Simulation summary

According to HSE06, the (10-10) hexagonal Mg3Y3RhPd2 surface (No. 189) (19.0 Å film) has a density of states within about 0.2 eV of the Fermi level of 0.579 states/eV per atom.
At the PET-OMat-S (machine-learned potential) level, the (001) monoclinic Ti4Mo3 surface (No. 12) (10.4 Å film) shows a surface energy of 2.21 J/m2.
According to SOGGA, a (100) slab of Zr4N5 (about 11 Å thick, with O for the outermost N) has a work function of 1.57 eV.
At the HSE06 level, the (100) orthorhombic RuFeSi surface (No. 63) (3.8 Å film) shows a calculated band gap of 0.00 eV.
At the PBEsol+DMFT level, Sn replacing Ti in trigonal TiMnTe4 (No. 164) (1 in 4) shows a largest lasting moment of a d shell in the paramagnet of 3.210 μB and a largest instantaneous moment of a d shell of 3.420 μB.
At the HSE03 level, tetragonal WPt5Zn4 (No. 123) shows a density of states within about 0.2 eV of the Fermi level of 0.265 states/eV per atom.
At the r2SCAN level, the (010) orthorhombic BaIrP surface (No. 64) (7.7 Å film) shows a surface energy of 1.34 J/m2.
According to r2SCAN, Nb substituting for Si in Cu2CdSiS4 (Pmn21) (1 in 4) has a net spin moment of the cell of 1 μB and a largest spin moment on one atom of 0.620 μB.
According to r2SCAN, a neutral Ta interstitial in trigonal ordered Ta0.5Nb0.5C (No. 157) (36-atom cell) has a largest shift of a host atom of 1.394 Å.
At the r2SCAN level, Zr replacing Ta (12-fold site) in rhombohedral Ta7Cu6 (No. 166) (1 in 28) shows a density of states within about 0.4 eV of the Fermi level of 0.722 states/eV per atom.
According to mBEEF, a neutral Mg-site vacancy in tetragonal Mg2Ir2Ga (No. 127) (40-atom cell) has a density of states within about 0.4 eV of the Fermi level of 0.202 states/eV per atom.
According to r²SCAN-L, the (001) surface of NbNiGe (I4/mmm) (6.4 Å film) has a density of states within about 0.2 eV of the Fermi level of 0.600 states/eV per atom.
At the PBEsol+DMFT level, Mo2V2S5Se3 (Pm) shows a largest lasting moment of a d shell in the paramagnet of 0.327 μB and a largest instantaneous moment of a d shell of 1.816 μB.
At the r2SCAN level, Cs2SrGe2Se4 (C2/m) shows a mean electron mass of 0.34 m_e.
At the r2SCAN level, the (110) surface of MgSc2Co (P4/mmm) (6.6 Å film) shows a work function of 3.61 eV.
According to r²SCAN+rVV10, Mn replacing Fe in orthorhombic K2FeC4O4 (No. 70) (1 in 4) has a calculated widest gap near the Fermi level of 2.871 eV and a calculated gap between filled and empty levels of 0.432 eV.
At the LDA level, monoclinic IrNiCu2Ag3 (No. 8) shows a density of states within about 0.4 eV of the Fermi level of 0.795 states/eV per atom.
At the PBEsol level, neutral Cr on the Na site in tetragonal sodium chromate (Na2CrO4) (No. 121) (28-atom cell) shows a calculated widest gap near the Fermi level of 1.895 eV and a calculated gap between filled and empty levels of 0.165 eV.
According to vdW-DF2, the (11-20) hexagonal La2PdNiSb2 surface (No. 187) (9.0 Å film) (remark: doubtful: it includes the strain energy of another functional's geometry) has a surface energy of 0.79 J/m2.
At the LDA level, a neutral S-site vacancy (next to 2 Mo and 1 W) in monoclinic WMoSTe3 (No. 6) (24-atom cell) shows a density of states within about 0.4 eV of the Fermi level of 0.411 states/eV per atom.
At the HSE06 level, monoclinic MgZnGa4Se6Te2 (No. 5) shows a mean distance from Mg to its 4 nearest neighbours of 2.635 Å and a mean distance from Zn to its 4 nearest neighbours of 2.535 Å.
At the PBEsol+DMFT level, a neutral Pt vacancy (site 1 of 4) in Fe2Pt9Ag (P4/mmm) (48-atom cell) shows a largest lasting moment of a d shell in the paramagnet of 2.867 μB and a largest instantaneous moment of a d shell of 3.016 μB.
At the PBEsol level, the (11-20) surface of SrTiF6 (R-3m) (10.7 Å film) shows a surface energy of 0.12 J/m2.
At the r²SCAN+SOC level, the (11-20) hexagonal LaAuGe surface (No. 187) (11.0 Å film) shows a work function of 3.75 eV.